An O atom (neighbours In at 2.07 Å (which has 5 O), In at 2.07 Å (5 O), In at 2.15 Å (6 O)) in a-InGaZnO (In:Ga:Zn = 10:1:1) (defect-free melt-quenched model 6, after rearrangement to a lower-energy configuration, 1 eV broadening, energies calibrated against the measured peak of ZnO) was studied in LAK with a full core hole on r²SCAN geometries (remark: not checked against measurements; a learned potential made the glass), where its peak cross-section of the O K-edge absorption (1st of 3 peaks) equals 0.95 Mb, its peak cross-section of the O K-edge absorption (2nd of 3 peaks) equals 0.59 Mb and its peak cross-section of the O K-edge absorption (3rd of 3 peaks) equals 0.65 Mb.
a single W adatom on the Mo(110) surface alloy with 25 at.% Cu in the outermost layer was studied in transition-state theory on PBEsol with r²SCAN+rVV10's prefactor (remark: not checked against measurements; the added element's arrangement is assumed), where its rate per path of hopping in the easiest direction (25 °C) equals 2e-07 s⁻¹, its rate per path of hopping in the easiest direction (100 °C) equals 0.0013 s⁻¹, its rate per path of hopping in the easiest direction (250 °C) equals 31 s⁻¹ and its rate per path of hopping in the easiest direction (400 °C) equals 8100 s⁻¹.
Vacancy-mediated manganese diffusion in RuSi [Pm3̄m] (substitutional on the Si site, paired with V_Si) was studied in r2SCAN, where its Bader charge of Mn (at the transition state) equals 0.77 e, its magnetic moment of Mn (at the transition state) equals 3.96 μB, its relaxation volume (at the transition state) equals 2.9 Å³ and its shortest Mn-Ru distance (at the transition state) equals 2.34 Å.
Within HISS + transition-state theory with r²SCAN prefactors, an interstitially incorporated H₂ molecule in amorphous-phase Ga₂O₃ (averaged over sites bordering voids) (remark: a learned potential made the glass; not checked against measurements) is found to have a log10 of the lowest-barrier hop's rate per second (charge 0, from H2 to one H on metal and a hydroxyl, at 100 °C) of -0.7.
A Zn atom (bonded to 4 O; 2.92 Å from the defect) at an O vacancy (charge +2; the missing O was bonded to 1 Ga and 3 Zn; nearest metals Ga at 2.1 Å, Zn at 2.7 Å, Zn at 2.8 Å, Zn at 2.9 Å and Ga at 3.2 Å) in amorphous GaZnO_x (Ga/Zn = 1/1) was studied in LAK on r²SCAN geometries (remark: such values missed their lab check; a learned potential made the glass; includes a lasting rearrangement of the glass; the sign means little, as η is near 1), where its quadrupole coupling C_Q of ⁶⁷Zn equals 20.2 MHz.
an extra Ag atom in amorphous HfSiO4 (charge +2, Fermi level at mid-gap, mean over cells' lowest sites) was studied in r²SCAN+rVV10 on r²SCAN geometries (remark: not checked against measurements; a learned potential made the glass), where its solution energy (against bulk Ag) equals 2.85 eV and its solution energy (against a free Ag atom) equals -0.33 eV.
Within PBEsol on HSE06 geometries, Ag on Hf's site in HfZrO4 [Pc] (polar orthorhombic phase, Hf and Zr in alternate (001) planes, charge +1, spin 1, about C1 symmetry, nucleus: O with 2 Zr at 2.18 to 2.27 Å, 1 Hf at 2.24 Å, 1 O at 2.35 Å and 1 Ag at 2.52 Å, with the most spin) (remark: a lower, rearranged state exists) is found to have an isotropic ¹⁷O hyperfine coupling a of -13.2 MHz, an axial ¹⁷O hyperfine coupling b (A∥ = a + 2b) of -41.2 MHz, a quadrupole coupling eQVzz/h of ¹⁷O of -8.47 MHz and a net spin on the atom (in its Voronoi cell) of 0.543 electrons.
Within RPBE//rev-vdW-DF2, Rh(acac)(CO)₂ on Rh(111) at a precoverage of 11.4 Al per nm² (1.57 nm² cell, acac: acetylacetonate) (remark: the same calculation in rev-vdW-DF2 missed its lab check on clean surfaces; the surface itself rearranges; a bond is so stretched that an adsorbate may be little more than its pieces; it may split as it lands; the layer has a lower arrangement that the search missed; the search may have missed a lower arrangement of the layer) is found to have an adsorption energy (negative if bound) of -2.33 eV.
Within rev-vdW-DF2, an ordered monolayer of the alkyne C10H18 (C-H* + R-C≡CH → C-CH=CHR*, R = octyl) on H-passivated diamond(111) surface, with every outermost C atom capped by one H (coverage 5.21 molecules nm⁻², 2 per surface cell) (remark: this kind of calculation missed its lab check) is found to have a monolayer thickness (from the uncoated surface's top atom to the molecules', not counting H) of 12.0 Å.
Randomly placed F atoms on Cu sites in Cu [Fm-3m] (2.9 per 100 lattice sites) was studied in PBEsol (remark: many defects may have changed form on relaxing), where its shortest distance from F to the nearest F equals 2.45 Å, its shortest distance from F to the nearest Cu equals 2.08 Å and its shortest distance from Cu to the nearest Cu equals 2.43 Å.
N on O's site near the interface of amorphous Al2O3 on amorphous InGaZnO4 (6.5 Å into the amorphous InGaZnO4 from interface 1) was studied in r2SCAN (remark: one site in one model; one charge is only metastable; includes a wider rearrangement of the stack; an unsure charge correction; its depth differs with its charge; the same calculation in HSE06 missed its lab check), where its transition level above valence band of amorphous InGaZnO4 (+5/+4) equals 2.77 eV.
Within r²SCAN+rVV10, the reaction N-AlMe(NH2)* + NH3 → N-Al(NH2)2* + CH4 (co-reactant's ligand exchange; following N-H* + AlMe3 → N-AlMe2* + CH4 and then N-AlMe2* + NH3 → N-AlMe(NH2)* + CH4; the grafted Al is bonded to one N and two NH2 of the surface) on β-Si₃N₄(0001) slab with 6.0 NH₂ and 6.0 NH surface sites per nm² (slab area 1.50 nm² per cell) is found to have a change in the cell's outward dipole (after the step, with any gaseous product gone, from the surface before the step) of 0.10 e Å.
Within B3LYP-D4/C-PCM, Ti-O bond breaking by H2O in the water-solvated TiF₃-OTi(OH)₃ cluster model of TiO₂ (hydrolysis in pure water, 3 additional explicit water molecules) (remark: this method missed its lab check; the metal has fewer neighbors than in many solids, so may react far more easily than its film; the metal may hold too few waters; ωB97M-V's barriers on metals are below measured ones; forms with a further bridge, which can be much lower, were left out) is found to have a Gibbs energy rise at 25 °C (between the two points that set ωB97M-V's barrier) of 44.1 kJ/mol.
wurtzite ZnO with Cd on 8.33% of the cation sites ((0001) film at +2% biaxial strain, one quasi-random Zn44Cd4O48 cell) was studied in r²SCAN+rVV10, where its volume per cation site equals 24.42 Å³, its c/a ratio equals 1.539, its mean internal parameter u equals 0.3924 and its mean in-plane stress (positive if tensile) equals 3.9 GPa.
the reaction Ru(EtCp)(dmpd)* + O* → Ru(EtCp)* + CH3C(CH2)CHC(CH3)CH2O* on Ru(10-11) (dmpd: 2,4-dimethylpentadienyl) was studied in RPBE//rev-vdW-DF2 (remark: this method puts whole depositions too far uphill), where its reaction energy (each species adsorbed separately) equals -1.90 eV.
O trapped at a vacancy of Si in Ti3SiC2 [P63/mmc] (O next to 3 Ti, including the vacancy's formation, O taken from O2 gas, removed Si referred to the pure element) was studied in RPBE on rescaled r²SCAN geometries (remark: not checked against measurements), where its solution energy (without zero-point energy) equals -1.42 eV and its solution energy (with zero-point energy from r2SCAN) equals -1.39 eV.
an adsorbed 2-atom Ni cluster on hydroxylated monoclinic-phase HfO₂(1̄11) carrying 2.3 terminal and 2.3 bridging OH per nm² (most favorable adsorption geometry found, cluster unreacted with the surface) was studied in rev-vdW-DF2 (remark: the same calculation in r2SCAN+rVV10 missed its lab check; the program warned about an electronic state; a cluster changed between flat and heaped in this method; the heaped form may be barely stable, or a saddle), where its binding energy per atom against free atoms (positive if bound) equals 2.74 eV.
Within rev-vdW-DF2, the reaction Mo(PF3)* → Mo* + PF3* on Mo/Si-terminated tetragonal MoSi2(110) (remark: the saddle has no imaginary mode on a rigid slab) is found to have a Mo-F distance in the transition state (breaking bond) of 3.83 Å, a net Bader charge on the adsorbate in the transition state of -0.27 e and a zero-point correction to the forward barrier of 0.00 eV.
Within r2SCAN, an O atom (bonded to 4 In; 3.46 Å from the defect) at interstitial H (charge +1; as a hydroxyl; nearest metals In at 2.4 Å, In at 2.6 Å, In at 2.7 Å, Ga at 2.8 Å and Ga at 2.8 Å) in a-InGaZnO (In:Ga:Zn = 4:1:1) (remark: such values missed their lab check; a learned potential made the glass; includes a lasting rearrangement of the glass) is found to have a quadrupole coupling C_Q of ¹⁷O of -1.75 MHz and a field-gradient asymmetry η of 0.80.
Within DD-PBE0, oxygen interstitial (O_i) in a-In-Ga-Zn-O with In:Ga:Zn = 2:1:1 (where, in charge state 0, a peroxide bond joins an O with 2.25 and 2.34 Å bonds to In and an O with 2.23, 2.29 and 2.30 Å bonds to In) (remark: a learned potential made the glass; not checked against measurements, and a related check on crystals missed; a single hole may be bound too weakly; one site in one model; includes a lasting rearrangement of the glass) is found to have a transition level below conduction band (-1/-2) of 1.69 eV and a transition level above valence band (-1/-2) of 1.28 eV.
Within r²SCAN+rVV10, a free-standing (100) film of 6 cation layers cut from polar orthorhombic (Pca21) ZrO2 (polar axis c, 1×2 cell, bare, doped with 2 In for Zr and 1 O vacancy per 51 Å² cell, dopants in the second cation layer) (remark: not checked against measurements; the k-mesh can miss a band edge) is found to have an ionisation energy (face near the dopants) of 7.76 eV, an ionisation energy (far face) of 7.58 eV, an electron affinity (face near the dopants) of 3.94 eV, an electron affinity (far face) of 3.76 eV and a calculated band gap (counting any surface states) of 3.82 eV.
the aqueous cleavage of the Si-O bond of Si(OH)3-OGe(OH)3 (a cluster model of SiGe's oxide) by HO2⁻ (keeping its O-O bond) (extra explicit waters: 3, etchant: 1 M, mechanism: associative) was studied in LC-ωPBE-D3(BJ)/SMD//B3LYP-D4 (remark: this method missed its lab check), where its Gibbs energy of the reactant complex relative to the separated reactants (25 °C) equals -14.8 kJ/mol, its Gibbs energy of the first transition state relative to the separated reactants (Si-O forms, 25 °C) equals 23.1 kJ/mol, its Gibbs energy of the intermediate relative to the separated reactants (adduct, 25 °C) equals 5.2 kJ/mol, its Gibbs energy of the second transition state relative to the separated reactants (Si-O breaks, 25 °C) equals 42.7 kJ/mol and its Gibbs energy of the product complex relative to the separated reactants (25 °C) equals 0.5 kJ/mol.
A Zn atom (bonded to 4 O; 3.94 Å from the defect) at an O vacancy holding one H (charge +1; as H on metal; the missing O was bonded to 3 In and 1 Ga; nearest metals In at 2.3 Å, In at 2.4 Å, Ga at 2.4 Å, In at 2.5 Å and Ga at 2.8 Å) in a-InGaZnO (In:Ga:Zn = 2:3:1) was studied in HSE06 on r²SCAN geometries (remark: such values missed their lab check; a learned potential made the glass), where its quadrupole coupling C_Q of ⁶⁷Zn equals 22.4 MHz.
Within PBEsol on rescaled r²SCAN geometries, an extra N atom in amorphous Ir45Ta55 (in one cell, at the most stable site, with nearby atoms Ta 2.16, Ta 2.16, Ta 2.18, Ta 2.20, Ta 2.21, Ta 2.22 Å away, without zero-point energy) (remark: not checked against measurements; a learned potential made the glass) is found to have a solution energy at the most stable site (per atom, from N2 gas) of -3.20 eV.